First-principles data

Q: What does r²SCAN with HSE06 band edges give for a Sn-on-Zn substitution in IGZO (ZnInGaO4) (R3m) (remark: a further charge may be stable)?
A: The highest stable charge is 2 e and the lowest stable charge is 0.00 e.

Q: What does optB88-vdW//rev-vdW-DF2 give for the adsorption system W(CH3NCH2)(N(CH3)2) on tungsten (110) (remark: the same calculation in rev-vdW-DF2 missed its lab check)?
A: The formation energy (against W(s), CH4(g), NH3(g) and H2(g)) is 1.46 eV.

Task: estimate the r²SCAN+rVV10 result for polar o-Hf0.5Zr0.5O2 with 12.5% of the cations replaced by Bi and 3.12% of the O sites left vacant as compensation (relaxed lattice parameters and positions (zero stress), one Hf14Zr14Bi4O62 SQS, no configurational averaging).
Answer: mean Bader charge of Bi 1.97 e, mean Bader charge of Hf 2.73 e, mean Bader charge of Zr 2.68 e and mean Bader charge of O -1.35 e

Task: estimate the PBEsol ΔSCF on r²SCAN+rVV10 geometries result for a Hf atom (in C2H8AlHfO3; bonded to 3 O, and to 2 O of the surface) of the adsorbed product of the step Hf-O-H* + AlMe3 → Hf-O-AlMe2* + CH4 (earlier: HfCl4 binds at O-H and loses Cl as HCl, then H2O replaces the grafted group's Cl with OH, releasing HCl (three times)) on α-cristobalite SiO2(101) with 4.9 single silanols per nm² (coverage 0.61 per nm²) (remark: not checked against measurements; the product may have lower forms; less sure for a transition metal in a compound).
Answer: core-level Hf 4f7/2 binding-energy shift (relative to Hf bonded to 4 Cl in gaseous HfCl4) -1.34 eV

Task: estimate the r²SCAN with semicore states result for an O atom (bonded to 3 In and 1 Ga at 1.97 to 2.20 Å) in non-crystalline In–Ga–Zn oxide with [In]:[Ga]:[Zn] = 10:1:1 (pristine structure from quench run 3) (remark: such values missed their lab check; a learned potential made the glass; the sign means little, as η is near 1).
Answer: quadrupole coupling C_Q of ¹⁷O -1.49 MHz

Task: estimate the r²SCAN on HSE06 geometries result for N at an interstitial site in monoclinic hafnium(IV) oxide (P2_1/c) (charge +2, spin 1/2, about C1 symmetry, nucleus: O with 1 N at 1.36 Å and 3 Hf at 2.24 to 2.42 Å, 1.36 Å from the atom with the most spin) (remark: in a test radical the isotropic part was over 25% off the all-electron value).
Answer: isotropic ¹⁷O hyperfine coupling a -22.2 MHz and axial ¹⁷O hyperfine coupling b (A∥ = a + 2b) -21.7 MHz

Q: What does rev-vdW-DF2 with HSE06 band edges give for a Nb-on-In substitution in bixbyite diindium trioxide (Ia-3) (24d Wyckoff site, 6-fold oxygen coordination, average distance 2.19 Å, chemical potentials equal to those of the pure elements) (remark: not checked against measurements)?
A: The formation energy with Fermi level in mid gap is -5.65 eV and the most stable charge with Fermi level in mid gap is 2 e.

Q: What does DFT-r2SCAN give for Ni3Sn-type MoRh3?
A: The lattice constant a is 5.462 Å and the lattice constant c is 4.337 Å.
In experiments on it, a = 5.456, c = 4.35 Å (ε, MgCd3 type).

Q: What does r²SCAN-D4//rev-vdW-DF2 give for solid Zr(C5H5)2(CH3Se)2 (CH3Se has SMILES C[Se-]) (molecular crystal, space group P41212, 4 formula units per primitive cell, hypothetical packing copied from the Hf analogue) (remark: the same calculation in rev-vdW-DF2 missed its lab check on differences between like compounds)?
A: The static sublimation energy (no vibrations) is 110.3 kJ/mol, the sublimation enthalpy at 298 K (estimated as the static energy minus 2RT) is 105.4 kJ/mol and the D4 dispersion part of the static sublimation energy is 62.2 kJ/mol.

Q: What does RPBE//rev-vdW-DF2 give for SiI2CH3 adsorbed on the Si-terminated (112) surface of tetragonal WSi2 (remark: the same calculation in rev-vdW-DF2 missed its lab check)?
A: The formation energy (against CH4(g), SiH4(g), HI(g) and H2(g)) is -1.53 eV.

Q: What does DFT-PBEsol give for N substituting for O in a stack of amorphous HfO2 sandwiched between W(110) electrodes, with 6.2 nm⁻² of excess O (mixed Hf/W site (1 Hf, 2 W), 1.3 Å from the electrode's outermost plane at interface 1, 8.8×10¹³ cm⁻²) (remark: one site in one model; not checked against measurements)?
A: The formation energy at the electrode's Fermi level (against N2 molecules and O2 molecules) is 1.90 eV.

Q: What does HSE06 (relaxed in HSE06) give for self-trapped holes (a peroxide at charge +2) in amorphous In-Ga-Zn oxide (In:Ga:Zn = 3:1:1) (on atoms within a few Å of an O site at the top of the valence band, originally bonded to Zn at 1.98 Å, Ga at 2.01 Å, In at 2.14 Å, In at 2.27 Å) (remark: a learned potential made the glass; not checked against measurements, and a related check on crystals missed; one site in one model)?
A: The transition level below conduction band (+2/0) is 1.26 eV, the transition level below conduction band (+2/+1) is 0.90 eV, the transition level below conduction band (+1/0) is 1.62 eV, the transition level above valence band (+2/0) is 0.94 eV, the transition level above valence band (+2/+1) is 1.29 eV and the transition level above valence band (+1/0) is 0.58 eV.

Q: What does scalar-relativistic ωB97M-V give for the isolated neutral K–Tl diatomic system (lowest-energy state found, with respect to the isolated atoms) (remark: not checked against measurements)?
A: The interaction energy (0.3 Å apart) is 8847.8 eV, the interaction energy (0.35 Å apart) is 5963.7 eV, the interaction energy (0.4 Å apart) is 4130.3 eV, the interaction energy (0.45 Å apart) is 2933.3 eV, the interaction energy (0.5 Å apart) is 2140.4 eV and the interaction energy (0.6 Å apart) is 1219.9 eV.

Task: estimate the harmonic transition-state theory on RPBE//rev-vdW-DF2 result for splitting of molecularly adsorbed P2 into 2 P adatoms on Al/Co-terminated CoAl(110) (remark: the saddle has no imaginary mode on a rigid slab).
Answer: log10 of the forward rate constant in s⁻¹ (200 °C) 10.0, log10 of the forward rate constant in s⁻¹ (300 °C) 10.5, log10 of the forward rate constant in s⁻¹ (400 °C) 10.8 and log10 of the backward rate constant in s⁻¹ (300 °C, per site at unit coverages) 4.3

Q: What does a mean-field microkinetic model on r²SCAN+rVV10//rev-vdW-DF2 (worse than guessing on published processes) give for AB-type thermal NiAl ALD on Al/Ni-terminated NiAl(110) with Ni(CO)4 as pulse A and AlH3(N(CH3)3) as pulse B (doses: 10 Pa for 2 s then 100 Pa for 10 s, with 5 s purges) (remark: this model missed its lab check; growth from the precursor alone may be false; the model has no sink for the precursor's carbon, so any that stays limits growth; unlimited, CVD-like growth from an endless supply of gas, off the film's composition, with solid C favoured; the co-reactant alone keeps depositing its own metal)?
A: The net Al growth per cycle (200 °C) is 510 atoms/nm² and the net Ni growth per cycle (200 °C) is 160 atoms/nm².

Q: What does harmonic transition-state theory on rev-vdW-DF2 give for the reaction CH* → C* + H* on Si-terminated hexagonal MoSi2(10-11) (remark: this method missed its lab check on barriers)?
A: The log10 of the forward rate constant in s⁻¹ (200 °C) is -2.3, the log10 of the forward rate constant in s⁻¹ (300 °C) is 0.4, the log10 of the forward rate constant in s⁻¹ (400 °C) is 2.4 and the log10 of the backward rate constant in s⁻¹ (300 °C, per site at unit coverages) is 1.1.

Task: estimate the RPBE//rev-vdW-DF2 result for AlCpCl2 adsorbed on Al-terminated Al3Ti(110) (remark: the same calculation in rev-vdW-DF2 missed its lab check).
Answer: adsorption energy (negative if bound) -0.89 eV and formation energy (against Al(s), CH4(g), HCl(g) and H2(g)) 3.53 eV

Q: What does r²SCAN-D4//ωB97X-D3(BJ) give for cleavage of the InCl3–CO bond in gas-phase InCl3(CO) (remark: not checked against measurements)?
A: The bond dissociation energy at 0 K is 0.38 eV.

Q: What does r²SCAN+rVV10 with HSE06 band edges give for B at an interstitial site in monoclinic diarsenic triselenide (chemical potentials referenced to the elemental phases) (remark: a lower state may be missing; not checked against measurements)?
A: The formation energy with Fermi level in mid gap is 1.39 eV and the most stable charge with Fermi level in mid gap is 1 e.

Task: estimate the a collision-limit estimate on CCSD(T)//PBE0-D3(BJ) result for the gas-phase reaction [Au(Me-amd)]2 → 2 Au(Me-amd) (Me-amd: N,N'-dimethylacetamidinato) (remark: not checked against measurements).
Answer: log10 of an upper bound on the high-pressure rate constant in s⁻¹ (200 °C) -31.5, log10 of an upper bound on the high-pressure rate constant in s⁻¹ (300 °C) -22.3 and log10 of an upper bound on the high-pressure rate constant in s⁻¹ (400 °C) -15.8

Q: What does HISS give for C at an interstitial site in α-aluminum(III) oxide (R-3c) (spin magnetic moments of 1 and 0 μB in charge states +3 and +2, respectively) (remark: the same atoms are lower as another defect; this method missed its lab check)?
A: The transition level above valence band (+3/+2) is 3.07 eV and the transition level below conduction band (+3/+2) is 6.37 eV.

Q: What does PBE0-D3(BJ)/SMD//B3LYP-D4 give for the oxidation by H2O2 in water of the Si–Ge bond in SiGe under native oxide (modeled as a Si(OSiH3)(GeH3)2-GeH3 cluster) (microsolvated by 3 additional H2O, c(etchant) = 1 mol/L, oxidation in multiple steps) (remark: this method missed its lab check; the change with temperature is unreliable; ωB97M-V's barriers for Ge and SiGe are far above those from measured etch rates)?
A: The log10 of the Eyring rate per bond in s⁻¹ (80 °C, 1 mol/L of etchant) is -1.9.

Q: What does r²SCAN+rVV10 give for the reaction Si-CH3 + NH3 → Si-NH2 + CH4 of one molecule with one Si-CH3 bond in organosilicate glass (SiCOH) with one methyl group to three Si (modelled as Si30C10O55H30) (at one 1.83 Å bond picked as typical, with the attacked Si bonded to 3 O and 1 C, and the leaving C to 3 H and 1 Si at angles of 108°, 112° and 113° to the bond, at the transition state) (remark: the glass is a bond-switching model)?
A: The imaginary wavenumber with the rest of the glass held still is 1382 cm-1, the distance from the attacked Si to the leaving C is 2.30 Å, the distance from the attacked Si to the molecule's N is 1.86 Å, the distance from the molecule's N to the transferred H is 1.27 Å and the distance from the leaving C to the transferred H is 1.41 Å.

Q: What does DD-PBE0 on HSE06 geometries give for B on Si's site next to O on N's site in beta-Si3N4 (P63/m) (charge -1, spin 1/2, on the N site with 3 Si at a mean 1.74 Å, about C1 symmetry, nucleus: Si with 4 N at 1.71 to 1.74 Å, 4.56 Å from the atom with the most spin) (remark: this charge is never the stable one)?
A: The net spin on the atom (in its Voronoi cell) is 0.013 electrons.

Q: What does LAK on r²SCAN geometries give for interstitial H (charge 0; as H on metal; nearest metals Zn at 1.6 Å, In at 2.2 Å, Ga at 2.5 Å, Ga at 3.1 Å and Ga at 3.2 Å) in amorphous In-Ga-Zn oxide (In:Ga:Zn = 1:3:2) (remark: not checked against measurements; a learned potential made the glass; the structure isn't a minimum in HSE06; this form is never the stable one in HSE06)?
A: The standard deviation of the whole ESR pattern from In, Ga and H hyperfine splittings is 7.0 mT, the standard deviation of the whole ESR pattern from In, Ga and H hyperfine splittings (without the nucleus that adds most) is 4.7 mT and the participation ratio of the spin (as a share of a cell of about 170 atoms) is 0.080.

Task: estimate the LAK ΔSCF on r²SCAN geometries result for a Ga atom (neighbours O at 1.80, 1.87, 1.89 and 1.90 Å; nearest metal Ga at 2.94 Å; 2.37 Å from the defect) at interstitial H (charge +1; as a hydroxyl; nearest metals Ga at 2.4 Å, Ga at 2.6 Å, Ga at 2.6 Å, Ga at 3.1 Å and Ga at 3.4 Å) in amorphous-phase Ga2O3 (remark: not checked against measurements; a learned potential made the glass; includes a lasting rearrangement of the glass; without the cell's charged background, about 0.2 eV higher per unit of positive charge).
Answer: core-level Ga 2p binding-energy shift (relative to its element's mean in the defect-free film) 0.43 eV

Q: What does transition-state theory on optB88-vdW//r²SCAN+rVV10 give for aniline adsorbed on (2×2)-O/Ru(0001) with 1/4 ML of O at hcp sites (surface cell area 1.01 nm², p = 10 Pa) (remark: not checked against measurements)?
A: The log10 of the equilibrium fractional coverage by the intact molecule, ignoring reactions (250 °C) is 0.0.

Task: estimate the a collision-limit estimate on ωB97M-V//PBE0-D3(BJ) result for the gas-phase reaction Ti(nPr)(OMe)3 → Ti(OMe)3 + nPr (remark: not checked against measurements).
Answer: log10 of an upper bound on the high-pressure rate constant in s⁻¹ (200 °C) -2.2, log10 of an upper bound on the high-pressure rate constant in s⁻¹ (300 °C) 2.0 and log10 of an upper bound on the high-pressure rate constant in s⁻¹ (400 °C) 4.9

Q: What does PBE0-D3(BJ)//ωB97X-D3(BJ) give for the gas-phase bond fission of WO2(NH2)2 yielding WO(NH2)2 + O (remark: not checked against measurements)?
A: The bond dissociation energy at 0 K is 7.16 eV.

Q: What does B3LYP-D4/C-PCM give for the splitting of the silicon model compound SiHF2-SiH3 at the Si-Si bond by the HF2⁻ anion in water (explicit solvation by 3 further H2O, 1 mol dm⁻³ etchant, by an associative mechanism) (remark: this method missed its lab check)?
A: The Gibbs energy rise at 25 °C (between the two points that set ωB97M-V's barrier) is 82.2 kJ/mol.

Task: estimate the PBEsol on r²SCAN geometries result for vacancy-assisted Ag migration in tungsten hemicarbide (W2C) (P-31m) (substitutional on the W site, paired with V_W) (remark: not checked against measurements; activation energies built on it missed their lab check).
Answer: migration barrier (along [001]) 3.25 eV, upper bound on the migration barrier (in all three dimensions) 3.51 eV and top of the highest hop in which the guest moves (above the lowest guest-vacancy pair) 2.62 eV

Q: What does DD-PBE0 on HSE06 geometries give for Hf at an interstitial site in diamond cubic elemental silicon (charge +2, spin 1, about C3v symmetry, nucleus: Si with 4 Si at 2.35 to 2.52 Å and 1 Hf at 2.78 Å, 2.78 Å from the atom with the most spin, mean of 3 alike) (remark: the ground state is unsure)?
A: The net spin on the atom (in its Voronoi cell) is 0.079 electrons.